Calculated properties

## orthorhombic Mg5Zn (#38), biaxial ε∥ = +2%, (100) plane
HSE results
V/N: 22 Å^3/atom

## tetragonal Pt5CuP (#123)
LAK results
N(E) within ~0.2 eV of EF: 0.696 states/eV per atom

## rhombohedral SrY4Se5 (#166)
r²SCAN results
V/N: 25 Å^3/atom

## monoclinic ordered Zr0.5Ti0.5Te2 (#10), biaxial ε∥ = +2.4%, (100) plane
rev-vdW-DF2 results
energy relative to the unstrained structure: 8.044 meV per atom
avg. in-plane stress (+ = tension): 1.962 GPa

## Y3NbO7 (Pnma)
mBEEF results
mh* (harmonic average over directions): 3.053 m_e

## rhombohedral TiNBr (titanium nitride bromide) (#166), same cell size and shape as ZrNBr
rev-vdW-DF2 results
remark: doubtful: the result may have an error that comes from the set-up or the analysis
second-order elastic constant C13: -4.69 GPa

## orthorhombic LaCoO3 (lanthanum cobaltate) (#74), at 3 gigapascals
GGA-PBEsol results
cell parameter a: 5.299 Å
cell length b: 7.485 Å
unit cell dimension c: 5.402 Å
density: 7.621 g/cc
average nearest-neighbour interatomic distance: 2.000 Å
shortest La–neighbor distance in the first coordination shell: 2.382 Å
experimental value: LaCoO3 (perovskite, R-3c) at ambient pressure: density = 7.3 g/cm³ (from unit-cell volume)

## MgAg2GeSe4 (Ama2)
r2SCAN+rVV10 results
remark: doubtful: it includes the strain energy of another functional's geometry
ΔHf: -0.5 eV atom⁻¹

## Sc2Ni6B (Fm-3m)
GGA-PBEsol results
V/N: 12 Å^3/atom

## orthorhombic TiMo2TaSi4 (#25), biaxial ε∥ = -2.4%, (100) plane
LDA results
remark: doubtful
N(E) within ~0.2 eV of EF: 0.476 states/eV per atom

## trigonal ordered MgS0.125Se0.875 (#156)
GGA-PBEsol results
ΔHf: -1.2 eV atom⁻¹

## monoclinic Pd8Cu3 (#12)
EAM (force field) results
V/N: 14 Å^3/atom